First-principles data

crystal & symmetry & system & method & remark & result \\
\hline
amorphous In2O3 & - & In atom (bonded to 4 O; to 5 O without the defect; 2.54 Å from the defect) at an O vacancy (charge +2; the missing O was bonded to 4 In; nearest metals In at 2.2 Å, In at 2.5 Å, In at 2.9 Å, In at 3.0 Å and In at 3.6 Å) & r2SCAN meta-GGA & such values missed their lab check, which had only other elements; a learned potential made the glass & ¹¹⁵In C_Q 328 MHz; electric-field-gradient (EFG) asymmetry η 0.47 \\
gaseous WFCl⁻ & - & quartet, anion of: chlorofluorotungsten & ωB97X-D3(BJ) & a ground state's spin is unsure & tungsten–fluorine distance 1.933 Å; tungsten–chlorine distance 2.350 Å; chlorine–tungsten–fluorine angle 180 degrees \\
bare Cu(111) & - & Br atom (in Br3Si; bonded to Si) of reacted SiBr4 (split into Br3Si (on Cu) and Br (on Cu)), coverage 1.14 per nm² & RPBE ΔSCF on r2SCAN+rVV10 geometries & its lab check passed, but had no case like this; other products may be lower & Br 3d5/2 XPS peak position on a Fermi-referenced binding-energy scale calibrated with one measured line 69.17 eV \\
Rh3LuC & Pm-3m & r2SCAN structure & DFT (PBEsol) & - & product of bulk resistivity and electron mean free path, ρ₀λ, for constant mean free path 105 ×10⁻¹⁶ Ω m² \\
F-transfer step from adsorbed SiFCH3 to the Mo(110) surface, SiFCH3* → SiCH3* + F* & - & - & rev-vdW-DF2 & - & dTS(Si-F), breaking bond 2.17 Å; TS imaginary mode frequency with a frozen slab (absolute value) 184 1/cm; q_Bader(ads) at the TS -0.57 e; zero-point energy correction to the forward activation energy -0.01 eV \\
2H-MoTe2 & P63/mmc & interstitial Si & r2SCAN+rVV10 with HSE06 band edges & a lower state may be missing; a charge may not be stable & (+/0) defect level above the top of the valence band 0.09 eV; (+/0) defect level below the bottom of the conduction band 1.10 eV \\
wurtzite AlN with Li on 4.17% of the cation sites and P on 4.17% of the cation sites & - & stress-free, one quasi-random Al44Li2P2N48 cell & r2SCAN+rVV10 & not checked against measurements & a 3.098 Å; c-axis lattice parameter 4.965 Å \\
Pca2₁ HfO2 with 6.25% Ni on cation sites, compensated by vacancies on 3.12% of O sites & - & stress-free, one quasi-random Hf30Ni2O62 cell, uniform polarization reversal through the tetragonal structure & r2SCAN+rVV10 & the tetragonal structure is distorted & average anion displacement relative to the cations 0.501 Å; anion effective charge Z_eff averaged over its displacement -1.96 e \\
surface-bound CH3C on the (110) facet of tungsten & - & 1.14 nm² cell & rev-vdW-DF2 & the surface itself rearranges; a forced packing, past saturation & work function for an areal density of 14.1 adsorbates per nm² 3.58 eV; average QTAIM (Bader) charge per adsorbate at 14.1 nm⁻² -0.82 e \\
GaP & - & zinc-for-gallium substitution & DD-RSH-CAM & - & nearest-neighbour distance dNN of Zn (neighbour: P), charge -1 2.36 Å; off-center distance of the Zn dopant, charge state -1 0.01 Å \\
amorphous In-Ga-Zn oxide (In:Ga:Zn = 1:2:1) & - & O atom (bonded to 1 In, 1 Ga and 1 Zn; 2.98 Å from the defect) at an O vacancy (charge 0; the missing O was bonded to 2 Ga and 1 Zn; nearest metals Zn at 1.6 Å, Ga at 1.6 Å, Ga at 1.6 Å, Ga at 3.1 Å and Ga at 3.3 Å) & r2SCAN meta-GGA & such values missed their lab check; a learned potential made the glass & C_Q (e²qQ/h) of ¹⁷O 5.35 MHz; electric-field-gradient (EFG) asymmetry η 0.09 \\
oxygen vacancy (V_O) in the vicinity of the Al2O3/Ge(001) interface & - & 3.5 Å into the amorphous Al2O3 from interface 1, the upper (001) face of Ge against Al2O3, at a site bonded to 3 Al & r2SCAN meta-GGA & one site in one model; one charge is only metastable; the same calculation in HSE06 missed its lab check & trap energy ET − EV for the +1/0 transition, referenced to the Ge valence band 0.47 eV \\
β-Si3N4(0001) surface terminated with 6.0 OH nm⁻² and 6.0 NH nm⁻² & - & tricarbonyl(trimethylenemethane)ruthenium adsorbed, 1.50 nm² cell & r2SCAN+rVV10 & not checked against measurements; the slab has a lower form & molecular adsorption energy, E(surface + molecule) − E(surface) − E(molecule) -0.66 eV \\
t-HfO2:Co (P42/nmc) with 9.38% Co on the cation sublattice and 4.69% charge-compensating V_O on the O sublattice & - & stress-free, one quasi-random Hf29Co3O61 cell & HSE06 hybrid DFT & not checked against measurements; the tetragonal cell is distorted, and is tetragonal only on average & shortest edge length of the pseudo-cubic unit cell 5.079 Å; intermediate pseudocubic lattice constant 5.086 Å; largest pseudocubic lattice parameter 5.108 Å \\
AlH3Cl adsorbed on Co(0001) & - & - & rev-vdW-DF2 & this method missed its lab check & formation energy referenced to solid Al and gas-phase HCl and H2 -3.31 eV \\
O vacancy in a Ti3AlC(001)/amorphous HfO2/Ti3AlC(001) stack & - & 9.2 Å from the electrode's outer plane at interface 1, in the amorphous HfO2, at a site bonded to 4 Hf, 7.2×10¹³ per cm² & LAK & one site in one model & stable charge state for EF at the electrode Fermi level 0.00 e; Bader electrons gained by the electrode from the defect 0.02 \\
dissociative ionization of gas-phase CCl2Br by electron impact to give CClBr⁺ + Cl + 2e⁻ & - & - & CCSD(T)//ωB97X-D3(BJ) & not checked against measurements & thermochemical onset at 0 K 11.83 eV \\
methyl-terminated amorphous SiO2 with residual OH (2.8 Si-CH3 and 1.4 OH per nm²), a model of SiOCH & - & reaction [C2H3O2]* + Ru(chd)(CO)3 → [C2H3O2]Ru(chd)(CO)2* + CO (Ru(chd)(CO)3 = tricarbonyl(1,3-cyclohexadiene)ruthenium) at a full inhibitor layer of acetic acid (bound by AcOH + OH* → C2H3O2* + H2O; 0.7 per nm²), 1.45 nm² cell & r2SCAN+rVV10 & not checked against measurements; an unconfirmed saddle; one patch of a glass that a learned potential made; the slab may have a lower form & ETS relative to the separated reactants 1.37 eV; activation barrier from the adsorbed state 1.95 eV \\
unpassivated, adsorbate-free Ge(001) surface, 2×1 & - & reaction Pb (adatom) + Ge (top layer) → Pb (top layer) + Ge (adatom) (incorporation of an adatom), 2.56 nm² cell & HSE06-D3(BJ)//r2SCAN+rVV10 & not checked against measurements & reaction energy for incorporation (negative = exothermic) 0.20 eV \\
Si(100)-(2×1), with one H on each dimer atom & - & N atom (in FN; bonded to F, and to 2 Si of the surface) of reacted NF3 (split into FN (on Si) and 2 × F (on Si)), coverage 0.85 per nm² & HSE06 ΔSCF on r2SCAN+rVV10 geometries & other products may be lower; less sure, as electrons probably drifted into a level that the hole pulls down & N 1s core-level binding energy (CLBE, from the surface's pre-adsorption vacuum level, aligned to one measured peak) 404.04 eV \\
AlN & - & oxygen-for-nitrogen substitution paired with a magnesium-for-aluminum substitution, charge 0 & r2SCAN meta-GGA & such values missed their lab check & initial-state N 1s core-level binding-energy shift relative to the perfect crystal (single atom 2.5 Å from the defect center, lower value of the 2 inequivalent sites at that distance) -0.68 eV; initial-state N 1s core-level shift (CLS, binding-energy scale) from pristine bulk for one atom in the shell 2.5 Å from the defect center, higher in value of the shell's 2 site classes -0.55 eV; initial-state chemical shift of the nitrogen 1s binding energy for one atom 2.6 Å from the centre of the defect, referenced to the perfect lattice -0.68 eV; initial-state chemical shift of the nitrogen 1s binding energy for one atom 2.9 Å from the centre of the defect, referenced to the perfect lattice 0.22 eV; ΔEB(N 1s) relative to the perfect crystal (initial state, mean of 2 atoms 3.2 Å from the defect centre) 0.20 eV; ΔEB(N 1s) relative to the perfect crystal (initial state, mean of 2 atoms 3.6 Å from the defect centre) 0.20 eV \\
Ir(CH2CHCH2)(CO)3* + O* → Ir(CO)3* + CH2CH(CH2)O* on Ir(111) & - & - & harmonic transition-state theory on r2SCAN+rVV10//rev-vdW-DF2 & the same calculation in rev-vdW-DF2 missed its lab check on barriers; a bond is so stretched that an adsorbate may be little more than its pieces; a ligand is bound by another atom than usual; the saddle is only one stage's, and another may be higher; the barrier may be far too high, as the path may not begin at the reactant's lowest pose; DFT didn't follow the whole path & log₁₀(k1/s⁻¹), forward step, per site with θ = 1 for each adsorbed reactant, T = 200 °C -15.0; log₁₀(k1/s⁻¹), forward step, per site with θ = 1 for each adsorbed reactant, T = 300 °C -10.2; log₁₀(k1/s⁻¹), forward step, per site with θ = 1 for each adsorbed reactant, T = 400 °C -6.7 \\
wurtzite GaN & P63mc & As on N's site next to a vacancy of Ga, charge -2, spin 1/2, about Cs symmetry, nucleus: Ga with 4 N at 1.94 to 1.95 Å, 5.41 Å from the atom with the most spin, mean of 2 alike & DD-PBE0 on HSE06 geometries & - & CQ(⁶⁹Ga) 2.99 MHz; local spin population from Voronoi analysis 0.003 electrons \\
gas-phase reaction SnH3Br⁻ → SnH2Br⁻ + H & - & - & ωB97M-V//ωB97X-D3(BJ) & not checked against measurements & D(0 K) 1.23 eV \\
formation of CH2CHCH2* and H* from CH3CHCH2* on the Co/Si-terminated CoSi(100) slab at an initial coverage of 15.4 Si* per nm² & - & 1.17 nm² cell & harmonic transition-state theory on r2SCAN+rVV10//rev-vdW-DF2 & the same calculation in rev-vdW-DF2 missed its lab check on clean surfaces' barriers; the barrier may be too high, as the path starts above the reactants' lowest state; the surface itself rearranges; the layer rearranges into a higher form than its reference, and a lower one may exist; the slab's lower magnetic state isn't used & log10 of the reactive sticking probability at 300 °C -3.2 \\
bare monoclinic HfO2(001) & - & ordered monolayer of the phosphonic acid C18H39O3P (R-PO(OH)2 → RPO3H* + H*, R = octadecyl, H* on a surface anion), 2.53 molecules per nm², 2 per cell & BEEF-vdW on rev-vdW-DF2 geometries & this kind of calculation missed its lab check; such changes were mostly too negative; protons moved, so the layer isn't quite the equation's product; includes a rearrangement of the surface & coating-induced vacuum level shift without band bending -1.10 eV \\
α-Al2O3 & R-3c & mercury-for-aluminum substitution, in its lowest form at each charge & r2SCAN meta-GGA & the supercell may bias an open shell's anisotropy; not checked against measurements & lowest eigenvalue of the elastic dipole tensor in charge state +1, with the Fermi level at the VBM (positive for lattice expansion) 17.9 eV; second-largest principal value of the elastic dipole tensor Pij at q = +1 with the Fermi level at the valence band edge (positive sign for expansion) 17.9 eV; most positive principal value of the elastic dipole tensor for charge state +1, Fermi level pinned at the VBM (positive for an expansive defect) 22.9 eV \\
gas-phase reaction MoOCl2 → MoOCl + Cl & - & - & a collision-limit estimate on PBE0-D3(BJ) with Lindemann falloff & not checked against measurements & log10 of an upper bound on the rate constant in s⁻¹ at 300 °C, in 100 Pa of N2 -25.2 \\
CHCOH on Ru(10-15) & - & - & RPBE//rev-vdW-DF2 & the same calculation in rev-vdW-DF2 missed its lab check on binding energies & ΔG_ads (harmonic approximation, 200 °C, 10 Pa) -1.55 eV; ΔG_ads (harmonic approximation, 300 °C, 10 Pa) -1.27 eV; ΔG_ads (harmonic approximation, 400 °C, 10 Pa) -1.00 eV \\
t-HfO2:Sb (P42/nmc) with 18.8% Sb on the cation sublattice and 4.69% charge-compensating V_O on the O sublattice & - & stress-free, one quasi-random Hf26Sb6O61 cell & r2SCAN+rVV10 & not checked against measurements; the tetragonal cell is distorted, and is tetragonal only on average & shortest edge length of the pseudo-cubic unit cell 5.111 Å; intermediate pseudocubic lattice constant 5.119 Å; largest pseudocubic lattice parameter 5.210 Å \\
amorphous multicomponent oxide with In, Ga and Zn cations in a mole ratio of 2:2:1 & - & O atom (bonded to 2 In and 1 Ga at 1.91 to 2.11 Å), defect-free, quenched sample 6 & r2SCAN with semicore states & such values missed their lab check; a learned potential made the glass & C_Q (e²qQ/h) of ¹⁷O 5.18 MHz \\
amorphous WO3 with 4.1 OH per nm² (a model of tungsten's native oxide) & - & reaction HfCp2Me2 → Hf(C5H5)2Me* + Me* (HfCp2Me2 = bis(cyclopentadienyl)dimethylhafnium), 1.46 nm² cell, gas at 10 Pa & transition-state theory on r2SCAN+rVV10 & this method missed its lab check on sticking probabilities; one patch of a glass that a learned potential made; with estimated vibrations & base-10 logarithm of the Arrhenius A factor for reaction from the adsorbed precursor state in s⁻¹ at 250 °C 11.9; log10 k_fwd (k_fwd in s⁻¹, adsorbed reactant) at 250 °C 6.7 \\